Within LAK, the barium copper phosphide BaCu₂P₄ in #70 (structure optimized with r2SCAN, axes chosen so that c > b > a) is found to have a ⟨vF⟩ of 3.85 ×10⁵ m/s. the iron aluminum silicide Fe₃Al₂Si₄ in #63 (after r2SCAN structural relaxation, unit cell with a < c < b) was studied in LAK, where its ⟨vF⟩ equals 5.57 ×10⁵ m/s. Within r²SCAN + spin-orbit coupling, intermetallic IrCuAl₂ in #67 (after r2SCAN structural relaxation, unit cell with a < c < b) is found to have a ⟨vF⟩ of 5.67 ×10⁵ m/s. Within PBEsol, antiperovskite La₃InC (r2SCAN lattice parameters and atomic positions) is found to have a ⟨vF⟩ of 3.46 ×10⁵ m/s. Mg3Pt2Al in Fd-3m (r2SCAN structure) was studied in r²SCAN + spin-orbit coupling, where its ⟨vF⟩ equals 5.74 ×10⁵ m/s. the tantalum boride Ta₃B₂ in #127 (r2SCAN lattice parameters and atomic positions) was studied in LAK, where its ⟨vF⟩ equals 7.09 ×10⁵ m/s. Within PBEsol, TaNi₂TeSe in #62 (r2SCAN cell and atomic positions, with c > a > b) (remark: without dispersion, so weakly bound layers or chains may lie too far apart) is found to have a ⟨vF⟩ of 3.24 ×10⁵ m/s. Li2IrIn in F-43m (r2SCAN structure) was studied in r²SCAN + spin-orbit coupling, where its ⟨vF⟩ equals 8.09 ×10⁵ m/s. LiCu2Si in Fm-3m (r2SCAN structure) was studied in r2SCAN, where its ⟨vF⟩ equals 11.2 ×10⁵ m/s. BaPb3-type YAl₃ (r2SCAN lattice parameters and atomic positions) was studied in LAK, where its ⟨vF⟩ equals 6.93 ×10⁵ m/s. PdSn4 in Ccce (r2SCAN structure, axes c < a < b) was studied in LAK, where its ⟨vF⟩ equals 8.16 ×10⁵ m/s. Within r2SCAN, the tantalum aluminum carbide Ta₃Al₂C in #213 (r2SCAN lattice parameters and atomic positions) is found to have a ⟨vF⟩ of 3.35 ×10⁵ m/s. intermetallic CaAg₂ in #74 (structure optimized with r2SCAN, axes chosen so that c > b > a) was studied in r2SCAN, where its ⟨vF⟩ equals 8.57 ×10⁵ m/s. Within LAK, thiospinel CuRh₂S₄ (r2SCAN lattice parameters and atomic positions) is found to have a ⟨vF⟩ of 1.79 ×10⁵ m/s. intermetallic BaHg in #221 (r2SCAN lattice parameters and atomic positions) was studied in PBEsol, where its ⟨vF⟩ equals 7.12 ×10⁵ m/s. Within HSE06, the scandium osmium germanide ScOsGe in #189 (r2SCAN lattice parameters and atomic positions) is found to have a ⟨vF⟩ of 6.45 ×10⁵ m/s. Within r2SCAN, intermetallic Lu₅Pb₃ in #193 (r2SCAN lattice parameters and atomic positions) is found to have a ⟨vF⟩ of 2.93 ×10⁵ m/s. Within r²SCAN + spin-orbit coupling, Pt3Ga7 in Im-3m (r2SCAN structure) is found to have a ⟨vF⟩ of 8.20 ×10⁵ m/s. intermetallic Y₃Pt₂Ga₉ in #71 (structure optimized with r2SCAN, axes chosen so that c > b > a) was studied in HSE06, where its ⟨vF⟩ equals 7.71 ×10⁵ m/s. Within LAK, intermetallic LuAu₄ in #87 (r2SCAN lattice parameters and atomic positions) is found to have a ⟨vF⟩ of 9.33 ×10⁵ m/s. intermetallic Ti₃Pt₅ in #72 (after r2SCAN structural relaxation, unit cell with a < c < b) was studied in r²SCAN + spin-orbit coupling, where its ⟨vF⟩ equals 2.33 ×10⁵ m/s. Within r²SCAN + spin-orbit coupling, the molybdenum platinum nitride Mo₃Pt₂N in #213 (r2SCAN lattice parameters and atomic positions) is found to have a ⟨vF⟩ of 1.95 ×10⁵ m/s. Within r²SCAN + spin-orbit coupling, the lanthanum ruthenium iodide La₃RuI₃ in #11 (r2SCAN cell and atomic positions, with c > a > b) (remark: without dispersion, so weakly bound layers or chains may lie too far apart; its Fermi surface is small, so slight doping could change this greatly; it has a gap, or nearly one, in some functional, so may be no metal) is found to have a ⟨vF⟩ of 2.85 ×10⁵ m/s. intermetallic Ba₃Ga₂Al₃ in #194 (r2SCAN lattice parameters and atomic positions) was studied in r2SCAN, where its ⟨vF⟩ equals 4.36 ×10⁵ m/s.